| Formula | Space group | Case | lab value | Functional | Remark | Result |
|---|---|---|---|---|---|---|
| HfMoN2 | P-6m2 | - | - | r2SCAN meta-GGA | - | average DOS within approximately ±0.4 eV of the Fermi level 0.394 states/eV per atom |
| AgSn2 | Fm-3m | Al_Sn, 1 out of 16 | - | rev-vdW-DF2 | doubtful | average DOS within approximately ±0.4 eV of the Fermi level 0.475 states/eV per atom |
| KLi4TaO5 | P-1 | - | - | DFT (PBE) | doubtful: it includes the strain energy of another functional's geometry | formation energy per atom -2.26 eV atom⁻¹ |
| Ge3SiO8 | C2 | V_O (q = 0) (site 4 of 4), 24-atom simulation cell | - | HSE06@PBE | - | calculated widest gap in the density of states around EF 5.194 eV; calculated gap between the highest occupied and lowest unoccupied levels 5.194 eV |
| Al2GeSiO7 | Cm | (010) surface, 7.8 Å film | - | DFT-LDA | - | IP 7.64 eV |
| ThSbTe | P4/nmm | (100) surface, 6.6 Å film | - | r2SCAN meta-GGA | - | average DOS within approximately ±0.2 eV of the Fermi level 0.427 states/eV per atom |
| BaTe2S | P-421m | - | - | SevenNet-0 (machine-learned potential) | - | formation energy per atom -0.93 eV atom⁻¹ |
| Hg2Zn3Te2SSe2 | Cm | - | - | Stillinger-Weber (force field) | - | enthalpy of mixing ΔH_mix from the R3m end members Hg2Zn3S3Se2 and Hg2Zn3Te3Se2 15.67 meV per atom |
| Cd2ZnTe3 | Imm2 | (100) surface, 8.9 Å film | - | DFT (PBEsol) | - | surface energy 0.27 J/m^2 |
| InAl4P3As2 | Imm2 | Ge substituting for Al (site 3 of 4), 1 in 12 | - | r2SCAN meta-GGA | - | substitutional energy 2.32 eV |
| Mo2S3Se | P3m1 | V_Mo (q = 0) (next to 6 S), 24-atom simulation cell | - | PBE+D3(BJ) | doubtful: the moment doesn't fit the electron count, so bands are partly filled on this k-mesh | total magnetic moment per cell 1.811 Bohr magnetons; largest atomic spin magnetic moment 0.249 Bohr magnetons |
| TiTaNb2N4 | P3m1 | V_N (q = 0) (next to 3 Nb and 3 Ta), pure-element reservoirs, 32-atom supercell | - | DFT (PBEsol) | - | formation enthalpy 4.64 eV |
| (110)-oriented cubic aluminum antimonide surface | - | 4.4 Å thick | ionisation energy = 5.15 eV (single crystal, (110) face, photoelectric threshold) | HSE06@PBE | - | IP 5.51 eV |
| HgSiCSe | - | Se_Si (q = 0) in a sheet, with +1.5% equibiaxial in-plane strain applied to a 36-atom cell | - | DFT (PBE) | doubtful | work function φ 4.06 eV |
| Hg2GeO4 | Fddd | O_i (q = 0), 28-atom simulation cell | - | PBE+D3(BJ) | - | displacement d_max of the most displaced host atom 0.591 Å |
| RuPt | Pmn21 | (100) surface, 8.2 Å film | - | optB88-vdW | - | work function φ 5.23 eV |
| Cu2ZnPbS4 | I-4 | neutral Zn vacancy, 32-atom cell, from the pure elements | - | DFT-LDA | doubtful: it includes the strain energy of another functional's geometry | formation enthalpy 2.59 eV |
| Zn2SSe | R3m | S_Se (q = 0), pure-element reservoirs, 28-atom supercell | - | PET-MAD-S 1.6+D3(BJ) (machine-learned potential) | - | formation enthalpy -0.43 eV |
| (010)-oriented Ga2Al3 surface | Immm | 6.2 Å thick | - | DFT (PBEsol) | doubtful: the k-mesh, or the interpolation on it, may be too coarse | average DOS within approximately ±0.2 eV of the Fermi level 0.244 states/eV per atom |
| omega-Zr | P6/mmm | (0001) surface, 5.2 Å film | Zr (α (hcp), P63/mmc): mean surface energy = 1.9 J/m² | rVV10 | doubtful: it includes the strain energy of another functional's geometry | surface energy 2.26 J/m^2 |
| Fe2CoNi | P4/mmm | - | - | DFT (PBE) | - | magnetic moment 1.58 Bohr magnetons per atom |
| Na2Sn5Bi | I4/mmm | - | - | WC | - | average DOS within approximately ±0.4 eV of the Fermi level 0.428 states/eV per atom |
| Pb (metallic lead) | - | (001) thin film, about 7 Å thick, with germanium in place of the outermost lead | - | DFT (PBEsol) | doubtful | average DOS within approximately ±0.2 eV of the Fermi level 0.450 states/eV per atom |
| (111)-oriented Mg3Cd surface | Pm-3m | 12.5 Å thick | - | r2SCAN meta-GGA | doubtful: it includes the strain energy of another functional's geometry | surface energy 0.56 J/m^2 |
| Be3ZnO4 | Amm2 | (010) surface, 6.8 Å film | - | DFT (PBE) | - | surface energy 2.67 J/m^2 |
| (101)-oriented SrNi2Ge2 surface | I4/mmm | 11.5 Å thick | - | r2SCAN+rVV10 | - | average DOS within approximately ±0.2 eV of the Fermi level 0.628 states/eV per atom |
| Al5InWO12 | P1 | - | - | DFT (PBEsol) | doubtful | directional harmonic mean hole mass ⟨1/mh*⟩⁻¹ 3.144 m0 |
| tetragonal hafnia | - | Nb_Hf, 1-in-8 doping, with -2% equibiaxial strain parallel to (001) | - | DFT (PBEsol) | - | unit-cell parameter a 3.481 Å; cell parameter along the c axis 5.179 Å; ⟨dNN⟩ (dopant site, 4-fold coordination) 2.000 Å; atomic volume change ΔΩ/Ω0 -0.440 % |
| AlTaO4 (aluminium tantalate) | C2/m | (100) facet, 5.8 Å thick | - | HSE06@PBE | - | calculated band gap 6.35 eV |
| (11-20)-oriented PbCdSTe surface | R3m | 8.5 Å thick | - | HSE06@PBE | - | E_vac − E_CBM 3.28 eV |
| HfN (hafnium mononitride) | P63/mmc | (10-10) facet, 10.9 Å thick | - | DFT (PBE) | - | average distance from each atom to its closest neighbor 2.233 Å; separation of the film's two opposite outermost atomic planes 9.593 Å; smallest interatomic separation 2.187 Å |
| Y4C4IBr3 | - | sheet | - | PET-OMAD-S (machine-learned potential) | - | formation energy per atom -1.15 eV atom⁻¹ |